With harmonic transition-state theory on RPBE//rev-vdW-DF2, we obtain for the surface reaction OCHCH2CO_ads → OCCH2CO_ads + H_ads on single-crystal Ir(100) a log10(k1/s⁻¹), forward step, T = 200 °C of 10.5, a log10(k1/s⁻¹), forward step, T = 300 °C of 11.0, a log10(k1/s⁻¹), forward step, T = 400 °C of 11.3 and a log10 kb (s⁻¹ per site, unit coverages) at 300 °C of 5.3.
With harmonic transition-state theory on optB88-vdW//rev-vdW-DF2, we obtain for the reaction Si3H8* → SiH3SiHSiH3* + H* on Ni-terminated δ-Ni2Si(100) (axes b < a < c) precovered with 5.7 CO per nm² (1.05 nm² cell) (remark: the same calculation in rev-vdW-DF2 missed its lab check on clean surfaces' barriers; the layer rearranges into a higher form than its reference, and a lower one may exist; it may split as it lands) a log10(k1/s⁻¹), forward step, T = 200 °C of 8.5, a log10(k1/s⁻¹), forward step, T = 300 °C of 9.3 and a log10(k1/s⁻¹), forward step, T = 400 °C of 9.8.
Calculations on the formation of SiCl3* and H* from SiHCl3* on the Co/Si-terminated CoSi(100) slab with PF3 preadsorbed at a surface density of 4.3 nm⁻² (1.17 nm² cell) with harmonic transition-state theory on optB88-vdW//rev-vdW-DF2 (remark: the same calculation in rev-vdW-DF2 missed its lab check on clean surfaces' barriers; an adsorbed state may be short-lived; may be too fast, as any rise to the separated fragments isn't counted) yield a log10(k1/s⁻¹), forward step, T = 200 °C of 9.1, a log10(k1/s⁻¹), forward step, T = 300 °C of 9.6 and a log10(k1/s⁻¹), forward step, T = 400 °C of 9.9.
With harmonic transition-state theory on r2SCAN+rVV10//rev-vdW-DF2, we obtain for the reaction of adsorbed HCl with adsorbed O to give adsorbed OH and adsorbed Cl on the Al-terminated (10-11) surface of Ni2Al3 (remark: the same calculation in rev-vdW-DF2 missed its lab check on barriers) a log10 of the forward rate constant in site⁻¹ s⁻¹ at 200 °C and unit coverages of 12.0, a log10 of the forward rate constant in site⁻¹ s⁻¹ at 300 °C and unit coverages of 11.9, a log10 of the forward rate constant in site⁻¹ s⁻¹ at 400 °C and unit coverages of 11.9 and a log10 kb (s⁻¹ per site, unit coverages) at 300 °C of 0.2.
Calculations on the reaction Al(N(CH3)2)2(Cp)* → Al(N(CH3)2)(Cp)* + N(CH3)2* on Al-terminated D023-ZrAl3(110) with harmonic transition-state theory on optB88-vdW//rev-vdW-DF2 (remark: the same calculation in rev-vdW-DF2 missed its lab check on barriers) yield a log10(k1/s⁻¹), forward step, T = 200 °C of 8.5, a log10(k1/s⁻¹), forward step, T = 300 °C of 9.4, a log10(k1/s⁻¹), forward step, T = 400 °C of 10.0, a log10 kb (s⁻¹ per site, unit coverages) at 300 °C of 3.6 and a log₁₀ of the surface reaction probability per collision from the gas phase at 300 °C of 0.0.
Calculations on the elementary step HI* → H* + I* on the (111) surface of NiSi terminated by both Ni and Si, pre-covered with 6.0 I per nm² (1.16 nm² cell) with harmonic transition-state theory on r2SCAN+rVV10//rev-vdW-DF2 (remark: the same calculation in rev-vdW-DF2 missed its lab check on clean surfaces' barriers; an adsorbed state may be short-lived) yield a log10(k1/s⁻¹), forward step, T = 200 °C of 5.0, a log10(k1/s⁻¹), forward step, T = 300 °C of 6.3 and a log10(k1/s⁻¹), forward step, T = 400 °C of 7.2.
Calculations on the reaction Ru(acac)2(CO)2* → Ru(CH3C(O)CC(CH3)O)(acac)(CO)2* + H* on Al-terminated RuAl(100) precovered with 14.9 Al per nm² (1.61 nm² cell, acac: acetylacetonate) with harmonic transition-state theory on optB88-vdW//rev-vdW-DF2 (remark: the same calculation in rev-vdW-DF2 missed its lab check on clean surfaces' barriers; the program warned about an electronic state; an adsorbed state may be short-lived; the layer is metastable; may be too fast, as any rise to the separated fragments isn't counted) yield a log10(k1/s⁻¹), forward step, T = 200 °C of -3.2, a log10(k1/s⁻¹), forward step, T = 300 °C of -0.4 and a log10(k1/s⁻¹), forward step, T = 400 °C of 1.6.
Calculations on the reaction Ni(PF3)4* → Ni(PF3)3* + PF3* on Al/Ni-terminated NiAl(110) precovered with 1.8 CH3CH(CH2)CH3 per nm² (1.64 nm² cell) with harmonic transition-state theory on r2SCAN+rVV10//rev-vdW-DF2 (remark: the same calculation in rev-vdW-DF2 missed its lab check on clean surfaces' barriers; only an estimate, as no saddle converged; may be too fast, as any rise to the separated fragments isn't counted) yield a log10(k1/s⁻¹), forward step, T = 200 °C of -3.2, a log10(k1/s⁻¹), forward step, T = 300 °C of -0.3, a log10(k1/s⁻¹), forward step, T = 400 °C of 1.7 and a log10 γ (reaction probability per gas-phase collision with the surface, no blocking by the layer, 300 °C) of -11.5.
With harmonic transition-state theory on RPBE//rev-vdW-DF2, we obtain for the reaction MoH2Cp2* + O* → MoH2(cyclo[CCHCHCHCH])(Cp)* + OH* on Mo(111) (remark: an adsorbate's ring lies on the surface, and has nearly left its metal; further bonds break past the saddle) a log10 of the forward rate constant in site⁻¹ s⁻¹ at 200 °C and unit coverages of 1.3, a log10 of the forward rate constant in site⁻¹ s⁻¹ at 300 °C and unit coverages of 3.3, a log10 of the forward rate constant in site⁻¹ s⁻¹ at 400 °C and unit coverages of 4.7 and a log10 kb (s⁻¹ per site, unit coverages) at 300 °C of 2.9.
With harmonic transition-state theory on r2SCAN+rVV10//rev-vdW-DF2, we obtain for the reaction Rh(MeCp)(chd)* → Rh(cyclo[CH2CHCHCHCHCH])(MeCp)* + H* on Rh(211) precovered with 1.7 (MeCp) per nm² (1.78 nm² cell, chd: 1,3-cyclohexadiene) (remark: the same calculation in rev-vdW-DF2 missed its lab check on clean surfaces' barriers; an adsorbed state may be short-lived; the layer has a lower arrangement that the search missed; the barrier may be too high, as the path starts above the reactants' lowest state; the saddle has no imaginary mode on a rigid slab; DFT didn't follow the whole path; the slab's lower magnetic state isn't used; may be too fast, as any rise to the separated fragments isn't counted) a log10(k1/s⁻¹), forward step, T = 200 °C of 2.4, a log10(k1/s⁻¹), forward step, T = 300 °C of 4.0 and a log10(k1/s⁻¹), forward step, T = 400 °C of 5.2.
Calculations on the reaction Ru(C6H6)(tmm)* → Ru(C6H6)* + tmm* on Ru(0001) precovered with 7.5 CO per nm² (1.59 nm² cell, tmm: trimethylenemethane) with harmonic transition-state theory on r2SCAN+rVV10//rev-vdW-DF2 (remark: the same calculation in rev-vdW-DF2 missed its lab check on clean surfaces' barriers; the path may rise further; only an estimate, as no saddle converged; may be too fast, as any rise to the separated fragments isn't counted) yield a log10(k1/s⁻¹), forward step, T = 200 °C of -31.2, a log10(k1/s⁻¹), forward step, T = 300 °C of -23.7, a log10(k1/s⁻¹), forward step, T = 400 °C of -18.4 and a log10 γ (reaction probability per gas-phase collision with the surface, no blocking by the layer, 300 °C) of -22.5.
Calculations on hydrogen abstraction from H2O2* by hfac* yielding OOH* and Hhfac* on the (111) face of copper (Hhfac: hexafluoroacetylacetone (enol), hfac: hexafluoroacetylacetonate) with harmonic transition-state theory on RPBE//rev-vdW-DF2 (remark: a lower minimum lies just before the saddle) yield a log10 of the forward rate constant in site⁻¹ s⁻¹ at 200 °C and unit coverages of 10.9, a log10 of the forward rate constant in site⁻¹ s⁻¹ at 300 °C and unit coverages of 10.8 and a log10 of the forward rate constant in site⁻¹ s⁻¹ at 400 °C and unit coverages of 10.7.
With harmonic transition-state theory on r2SCAN+rVV10//rev-vdW-DF2, we obtain for CH3CCH2(ads) → CH2CCH2(ads) + H(ads) on Al/Cu-terminated η2-CuAl(001) in the b < c < a axis setting (remark: the same calculation in rev-vdW-DF2 missed its lab check on barriers) a log10(k1/s⁻¹), forward step, T = 200 °C of 5.6, a log10(k1/s⁻¹), forward step, T = 300 °C of 6.8, a log10(k1/s⁻¹), forward step, T = 400 °C of 7.6 and a log10 kb (s⁻¹ per site, unit coverages) at 300 °C of 4.0.
Calculations on the O-elimination step cyclo[CCHCH(O)CHCH]* → cyclo[CCHCHCHCH]* + O* on an Pt(111) slab with harmonic transition-state theory on rev-vdW-DF2 (remark: this method missed its lab check on barriers) yield a log10(k1/s⁻¹), forward step, T = 200 °C of 3.7, a log10(k1/s⁻¹), forward step, T = 300 °C of 5.5, a log10(k1/s⁻¹), forward step, T = 400 °C of 6.7 and a log10 kb (s⁻¹ per site, unit coverages) at 300 °C of 4.0.
With harmonic transition-state theory on optB88-vdW//rev-vdW-DF2, we obtain for the HCl* → Cl* + H* elementary step on the (110) facet of Al3Ta (Al termination, 9.3 C/nm² precoverage) (1.4 nm² cell) (remark: the same calculation in rev-vdW-DF2 missed its lab check on clean surfaces' barriers; the surface itself rearranges; an adsorbed state may be short-lived; the layer has a lower arrangement that the search missed; the barrier may be far too high, as the path may not begin at the reactant's lowest pose; the layer rearranges into a higher form than its reference, and a lower one may exist; the search may have missed a lower arrangement of the layer; may include a further rebuilding of the surface) a log10(k1/s⁻¹), forward step, T = 200 °C of 7.4, a log10(k1/s⁻¹), forward step, T = 300 °C of 8.2 and a log10(k1/s⁻¹), forward step, T = 400 °C of 8.8.
Calculations on the reaction CH2NH2* → CHNH2* + H* on Al/Cu-terminated θ-CuAl2(101) with harmonic transition-state theory on rev-vdW-DF2 (remark: this method missed its lab check on barriers) yield a log10(k1/s⁻¹), forward step, T = 200 °C of 0.2, a log10(k1/s⁻¹), forward step, T = 300 °C of 2.4, a log10(k1/s⁻¹), forward step, T = 400 °C of 4.0 and a log10 kb (s⁻¹ per site, unit coverages) at 300 °C of 6.3.
Calculations on SiH3Br* → SiH2Br* + H* on Si-terminated HfSi(210) (b < c < a) with harmonic transition-state theory on RPBE//rev-vdW-DF2 (remark: it probably has a faster way to split) yield a log10(k1/s⁻¹), forward step, T = 200 °C of 10.4, a log10(k1/s⁻¹), forward step, T = 300 °C of 11.0, a log10(k1/s⁻¹), forward step, T = 400 °C of 11.3, a log10 kb (s⁻¹ per site, unit coverages) at 300 °C of 10.9 and a log₁₀ of the surface reaction probability per collision from the gas phase at 300 °C of 0.0.
Calculations on the reaction Hf(CH3)Cp2* → Hf(CH3)(Cp)* + (Cp)* on Hf/N-terminated HfN(100) with harmonic transition-state theory on rev-vdW-DF2 (remark: this method missed its lab check on barriers) yield a log10(k1/s⁻¹), forward step, T = 200 °C of 3.1, a log10(k1/s⁻¹), forward step, T = 300 °C of 4.9, a log10(k1/s⁻¹), forward step, T = 400 °C of 6.3 and a log10 kb (s⁻¹ per site, unit coverages) at 300 °C of -3.7.
Calculations on the reaction MoBr4* + Si* → MoBr3* + SiBr* on Si-terminated hexagonal MoSi2(10-11) with harmonic transition-state theory on rev-vdW-DF2 (remark: this method missed its lab check on barriers; the surface itself rearranges; a much lower path may exist; further bonds break past the saddle) yield a log10 of the forward rate constant in site⁻¹ s⁻¹ at 200 °C and unit coverages of -3.0, a log10 of the forward rate constant in site⁻¹ s⁻¹ at 300 °C and unit coverages of -0.2, a log10 of the forward rate constant in site⁻¹ s⁻¹ at 400 °C and unit coverages of 1.8 and a log10 kb (s⁻¹ per site, unit coverages) at 300 °C of -3.1.
Calculations on the surface reaction SiH3Cl_ad → SiH2Cl_ad + H_ad on Si-terminated CoSi2(111) in the presence of 9.9 coadsorbed Cl per nm² (1.12 nm² cell) with harmonic transition-state theory on rev-vdW-DF2 (remark: this method missed its lab check on clean surfaces' barriers; the surface itself rearranges; the layer has a lower arrangement that the search missed; the layer rearranges into a higher form than its reference, and a lower one may exist; may include a further rebuilding of the surface; DFT didn't follow the whole path) yield a log10(k1/s⁻¹), forward step, T = 200 °C of -5.2, a log10(k1/s⁻¹), forward step, T = 300 °C of -2.3 and a log10(k1/s⁻¹), forward step, T = 400 °C of -0.3.
With harmonic transition-state theory on RPBE//rev-vdW-DF2, we obtain for bond scission in adsorbed TiF3 yielding TiF2* + F* on the Si/Ti-terminated (131) plane of the C54 polymorph of TiSi2 (Miller indices for a < b < c) a log10(k1/s⁻¹), forward step, T = 200 °C of 1.6, a log10(k1/s⁻¹), forward step, T = 300 °C of 3.6, a log10(k1/s⁻¹), forward step, T = 400 °C of 4.9 and a log10 kb (s⁻¹ per site, unit coverages) at 300 °C of 3.9.
Calculations on the reaction Ni(CH2CHCH2)(Cp)* → Ni(CH2CCH2)(Cp)* + H* on Si-terminated NiSi2(111) precovered with 7.8 Cl per nm² (1.15 nm² cell) with harmonic transition-state theory on RPBE//rev-vdW-DF2 (remark: the surface itself rearranges; the layer rearranges into a higher form than its reference, and a lower one may exist; may be too fast, as any rise to the separated fragments isn't counted) yield a log10(k1/s⁻¹), forward step, T = 200 °C of -32.0, a log10(k1/s⁻¹), forward step, T = 300 °C of -24.3, a log10(k1/s⁻¹), forward step, T = 400 °C of -19.0 and a log10 γ (reaction probability per gas-phase collision with the surface, no blocking by the layer, 300 °C) of -41.6.
Calculations on SiH2I2* scission to SiH2I* + I* on Si-terminated TaSi2 (10-12) precovered by 6.5 I nm⁻² (1.53 nm² cell) with harmonic transition-state theory on optB88-vdW//rev-vdW-DF2 (remark: the same calculation in rev-vdW-DF2 missed its lab check on clean surfaces' barriers; the surface itself rearranges; an adsorbed state may be short-lived; it may split as it lands; the barrier may be far too high, as the path may not begin at the reactant's lowest pose; the layer rearranges into a higher form than its reference, and a lower one may exist; the search may have missed a lower arrangement of the layer) yield a log10(k1/s⁻¹), forward step, T = 200 °C of -13.5, a log10(k1/s⁻¹), forward step, T = 300 °C of -9.1 and a log10(k1/s⁻¹), forward step, T = 400 °C of -6.0.
With harmonic transition-state theory on rev-vdW-DF2, we obtain for SiBr3* → SiBr2* + Br* on the Sc/Si-terminated ScSi(010) surface (lattice constants c < a < b) (remark: this method missed its lab check on barriers; further bonds break past the saddle) a log10(k1/s⁻¹), forward step, T = 200 °C of 12.0, a log10(k1/s⁻¹), forward step, T = 300 °C of 12.1, a log10(k1/s⁻¹), forward step, T = 400 °C of 12.1 and a log10 kb (s⁻¹ per site, unit coverages) at 300 °C of 0.0.